Calculated properties

compound, space group, system, theory, density of states within about 0.4 eV of the Fermi energy [states/eV per atom]
Y3ScPt12, "P4/mmm, tetragonal", "Ca dopant on an Y site (site 2 of 2), 1/6 substitution", vdW-DF2, 0.682